First-principles data

r2SCAN meta-GGA run on rock salt ScAs, -2% biaxial strain in the (001) plane finished: c-axis resistivity–mean free path product = 51.19 10⁻¹⁶ Ω m², strain energy = 12.41 meV per atom, mean biaxial stress (tension positive) = -5.120 GPa
DFT (PBEsol) run on PtCu [#141] finished: c-axis resistivity–mean free path product = 10.48 10⁻¹⁶ Ω m²
DFT (PBEsol) run on Ti2Ga [#194], -1.5% biaxial strain in the (0001) plane finished: c-axis resistivity–mean free path product = 6.926 10⁻¹⁶ Ω m², strain energy = 6.580 meV per atom, mean biaxial stress (tension positive) = -4.935 GPa
DFT (PBEsol) run on CsCl-type MgPd [#221], -1% biaxial strain in the (001) plane finished: c-axis resistivity–mean free path product = 8.312 10⁻¹⁶ Ω m², mean biaxial stress (tension positive) = 1.498 GPa
DFT (PBEsol) run on ordered W0.25Mo0.75 [#123] finished: c-axis resistivity–mean free path product = 7.038 10⁻¹⁶ Ω m²
AM05 run on Be [#194] finished: c-axis resistivity–mean free path product = 23.66 10⁻¹⁶ Ω m²
DFT (PBEsol) run on TaHf2N3 [#187], on the lattice of TaNb2N3 finished: c-axis resistivity–mean free path product = 20.13 10⁻¹⁶ Ω m²
DFT (PBEsol) run on Hf2WCN2 [#156], on the lattice of Nb2WCN2 finished: c-axis resistivity–mean free path product = 35.42 10⁻¹⁶ Ω m²
DFT (PBEsol) run on Cu2Al3 [P-3m1], +1% biaxial strain in the (0001) plane finished: c-axis resistivity–mean free path product = 14.00 10⁻¹⁶ Ω m², strain energy = 2.423 meV per atom, mean biaxial stress (tension positive) = 2.525 GPa
r2SCAN meta-GGA run on CaRu2P2 [#139] finished: c-axis resistivity–mean free path product = 14.48 10⁻¹⁶ Ω m²
r2SCAN meta-GGA run on B11 TiAg [P4/nmm], +3% biaxial strain in the (001) plane finished: c-axis resistivity–mean free path product = 41.46 10⁻¹⁶ Ω m², mean biaxial stress (tension positive) = 3.877 GPa
r2SCAN meta-GGA run on B2 PdCu [#221], +2.4% biaxial strain in the (001) plane finished: c-axis resistivity–mean free path product = 9.908 10⁻¹⁶ Ω m², strain energy = 4.944 meV per atom, mean biaxial stress (tension positive) = 2.433 GPa
r2SCAN meta-GGA run on TiAl [#187], 3 + 3 superlattice finished: c-axis resistivity–mean free path product = 16.50 10⁻¹⁶ Ω m²
DFT (PBEsol) run on AlB2-type HfB2 finished: c-axis resistivity–mean free path product = 23.24 10⁻¹⁶ Ω m²
DFT (PBEsol) run on AlB2-type TiB2 [P6/mmm], -1% biaxial strain in the (0001) plane finished: c-axis resistivity–mean free path product = 27.09 10⁻¹⁶ Ω m², strain energy = 3.663 meV per atom, mean biaxial stress (tension positive) = -7.224 GPa
r2SCAN meta-GGA run on Hf2Ge [#140] finished: c-axis resistivity–mean free path product = 11.22 10⁻¹⁶ Ω m²
DFT (PBEsol) run on AuAg2Ga [P-6m2] finished: c-axis resistivity–mean free path product = 13.80 10⁻¹⁶ Ω m², Hill-averaged Poisson ratio = 0.376, longitudinal sound velocity v_l (polycrystalline) = 3.694 km/s, speed of sound (shear waves, polycrystal) = 1.645 km/s, Debye temperature from elastic wave velocities = 216.8 K
DFT (PBEsol) run on ZrS [#129] finished: c-axis resistivity–mean free path product = 20.22 10⁻¹⁶ Ω m²
r2SCAN meta-GGA run on W2Ta [#164] finished: c-axis resistivity–mean free path product = 9.091 10⁻¹⁶ Ω m²
DFT (PBEsol) run on RbS2 [#139] finished: c-axis resistivity–mean free path product = 9.703 10⁻¹⁶ Ω m²
r2SCAN meta-GGA run on D022 NbGa3, -1.5% biaxial strain in the (001) plane finished: c-axis resistivity–mean free path product = 38.19 10⁻¹⁶ Ω m², strain energy = 7.930 meV per atom, mean biaxial stress (tension positive) = -5.622 GPa
DFT (PBEsol) run on rutile IrO2 finished: c-axis resistivity–mean free path product = 15.15 10⁻¹⁶ Ω m²
DFT (PBEsol) run on rutile RuO2, +3% biaxial strain in the (001) plane, other dimensions held finished: c-axis resistivity–mean free path product = 11.18 10⁻¹⁶ Ω m², strain energy = 31.32 meV per atom, mean biaxial stress (tension positive) = 15.01 GPa
DFT (PBEsol) run on Pd2In3 [#164] finished: c-axis resistivity–mean free path product = 19.02 10⁻¹⁶ Ω m²
DFT (PBEsol) run on CaCu5 [#191] finished: c-axis resistivity–mean free path product = 6.728 10⁻¹⁶ Ω m²
DFT (PBEsol) run on Hf2Si [#140] finished: c-axis resistivity–mean free path product = 11.18 10⁻¹⁶ Ω m²
r2SCAN meta-GGA run on AlB2-type ZrB2 finished: c-axis resistivity–mean free path product = 24.43 10⁻¹⁶ Ω m²
DFT (PBEsol) run on CaSn2Sb2 [#164], on the lattice of CaZn2Sb2 finished: c-axis resistivity–mean free path product = 12.79 10⁻¹⁶ Ω m²
DFT (PBEsol) run on hcp Y finished: c-axis resistivity–mean free path product = 6.181 10⁻¹⁶ Ω m²
DFT (PBEsol) run on Mo2ZrCN2 [#156], on the lattice of Hf2ZrCN2 finished: c-axis resistivity–mean free path product = 19.59 10⁻¹⁶ Ω m²
r2SCAN meta-GGA run on LaRu2P2 [#139], on the lattice of LaRu2Si2 finished: c-axis resistivity–mean free path product = 11.83 10⁻¹⁶ Ω m²
r2SCAN meta-GGA run on Sc2GaC2 [#139] finished: c-axis resistivity–mean free path product = 15.95 10⁻¹⁶ Ω m²